Calculated properties

Crystal & Space group & Functional & Result \\
\hline
Zr2PdIn & P4/mmm & DFT (r2SCAN) & average net Bader charge per Zr atom 1.14 e; average net Bader charge per Pd atom -1.39 e; average net Bader charge per In atom -0.89 e \\
Sc$_3$MgN & Pm & DFT (r2SCAN) & single-crystal elastic constant C11 156 GPa; single-crystal elastic constant C12 62.7 GPa; single-crystal elastic constant C13 23.7 GPa; single-crystal elastic constant C22 153 GPa; single-crystal elastic constant C23 24.8 GPa; single-crystal elastic constant C33 146 GPa \\
ScMgPt2 & P4/mmm & DFT (r2SCAN) & optical reflectivity R at 450 nm 54 %; optical reflectivity R at 550 nm 63 %; optical reflectivity R at 633 nm 64 %; optical reflectivity R at 650 nm 63 % \\
Nb$_3$Sb(PO$_4$)$_6$ & Pc & DFT (r2SCAN) & average net Bader charge per Nb atom 3.03 e; average net Bader charge per Sb atom 2.26 e; average net Bader charge per P atom 3.91 e; average net Bader charge per O atom -1.45 e \\
Ba$_2$Ag$_3$ZnSn$_4$ & P$\bar{4}$m2 & DFT (r2SCAN) & computed E$_{gap}$ with SO coupling 0.00 eV \\
FeNi2InN & P4/mmm & DFT (r2SCAN) & wavelength of the dip in R(λ) 440 nm; reflectivity at the dip 39 % \\
Ag$_2$Ru$_2$O$_7$ & C2/m & DFT (r2SCAN) & bulk modulus K 69 GPa \\
Ca$_2$CrPt$_4$Ge$_3$ & P$\bar{4}$m2 & DFT (r2SCAN) & unsigned on-site spin magnetic moment (Cr, w/ SOC) 3.23 μ_B \\